Simulation summary

We ran DFT-r2SCAN on a-Sb₄₃Se₁₃S₄₄ (at.%) (remark: a learned potential made the glass) and found that its zero-frequency dielectric constant is 22.7.
When a-Sn₈Ge₂₆Te₂₁Se₄₅ (at.%) is calculated with DFT-r2SCAN (remark: a learned potential made the glass), the zero-frequency dielectric constant is 19.6.
When a-Si₅₂C₃₈O₁₀ (at.%, 2.305 g/cc) is calculated with DFT-r2SCAN (remark: a learned potential made the glass), the zero-frequency dielectric constant is 10.7.
We ran DFT-r2SCAN on amorphous Ta80Hf20 oxide (remark: a learned potential made the glass) and found that its zero-frequency dielectric constant is 16.9.
We ran DFT-r2SCAN on amorphous Si60Ba40 oxynitride with 36% N (remark: a learned potential made the glass) and found that its zero-frequency dielectric constant is 10.8.
We ran DFT-r2SCAN on a-Al₂O₃–Ta₂O₅–ZrO₂–SiO₂ (32.5 mol% Al₂O₃, 30.1 mol% Ta₂O₅, 29.3 mol% ZrO₂, 8.1 mol% SiO₂) (remark: a learned potential made the glass) and found that its zero-frequency dielectric constant is 14.0.
We ran DFT-r2SCAN on amorphous As27S73 (remark: a learned potential made the glass) and found that its zero-frequency dielectric constant is 7.89.
When amorphous B59N33H8 at 2.444 g/cm³ is calculated with DFT-r2SCAN (remark: a learned potential made the glass), the zero-frequency dielectric constant is 9.70.
When a-HfO₂–Lu₂O₃–SiO₂ (69.9 mol% HfO₂, 22.7 mol% Lu₂O₃, 7.4 mol% SiO₂) is calculated with DFT-r2SCAN (remark: a learned potential made the glass), the zero-frequency dielectric constant is 16.3.
We ran DFT-r2SCAN on a-In₂₀Ge₁₃Se₆₇ (at.%) (remark: a learned potential made the glass) and found that its zero-frequency dielectric constant is 14.4.
We ran DFT-r2SCAN on a-ZnO–Ga₂O₃–MgO–In₂O₃ (60.7 mol% ZnO, 11.3 mol% Ga₂O₃, 20.2 mol% MgO, 7.7 mol% In₂O₃) (remark: a learned potential made the glass) and found that its zero-frequency dielectric constant is 11.6.
When a-Hf₀.₅₇Al₀.₂₃Zr₀.₁₃La₀.₀₇O₀.₉₂N₀.₆₂ is calculated with DFT-r2SCAN (remark: a learned potential made the glass), the zero-frequency dielectric constant is 21.3.
We ran DFT-r2SCAN on a-ZnO–SnO₂–MgO (58 mol% ZnO, 31 mol% SnO₂, 11 mol% MgO) (remark: a learned potential made the glass) and found that its zero-frequency dielectric constant is 13.8.
When amorphous Zr36Hf35La29 oxide is calculated with DFT-r2SCAN (remark: a learned potential made the glass), the zero-frequency dielectric constant is 22.6.
We ran DFT-r2SCAN on amorphous B34Si31N19C16 at 2.394 g/cm³ (remark: a learned potential made the glass) and found that its zero-frequency dielectric constant is 12.5.
When a-Si₅₂C₂₆N₂₂ (2.843 g/cc) is calculated with DFT-r2SCAN (remark: a learned potential made the glass), the zero-frequency dielectric constant is 11.5.
We ran DFT-r2SCAN on a-Ta₂O₅–TiO₂–TeO₂ (21.2 mol% Ta₂O₅, 8.5 mol% TiO₂, 70.3 mol% TeO₂) (remark: a learned potential made the glass) and found that its zero-frequency dielectric constant is 22.7.
We ran DFT-r2SCAN on a-HfO₂–TiO₂–La₂O₃ (57.1 mol% HfO₂, 37 mol% TiO₂, 5.8 mol% La₂O₃) (remark: a learned potential made the glass) and found that its zero-frequency dielectric constant is 22.5.
We ran DFT-r2SCAN on amorphous Si15Se53S32 (remark: a learned potential made the glass) and found that its zero-frequency dielectric constant is 5.85.
We ran DFT-r2SCAN on a-Sb₅₆Te₃₁Se₁₃ (at.%) (remark: a learned potential made the glass) and found that its zero-frequency dielectric constant is 42.5.
We ran DFT-r2SCAN on a-ZrO₂–Y₂O₃–HfO₂ (69.3 mol% ZrO₂, 13.6 mol% Y₂O₃, 17 mol% HfO₂) (remark: a learned potential made the glass) and found that its zero-frequency dielectric constant is 22.6.
We ran DFT-r2SCAN on amorphous Sb36As32Se32 (remark: a learned potential made the glass) and found that its zero-frequency dielectric constant is 29.4.
We ran DFT-r2SCAN on a-Si₈₈N₁₂ (2.424 g/cc) (remark: a learned potential made the glass) and found that its zero-frequency dielectric constant is 14.5.
When a-Ga₂O₃–Al₂O₃–ZnO–SiO₂ (35.2 mol% Ga₂O₃, 21.1 mol% Al₂O₃, 28.1 mol% ZnO, 15.6 mol% SiO₂) is calculated with DFT-r2SCAN (remark: a learned potential made the glass), the zero-frequency dielectric constant is 9.20.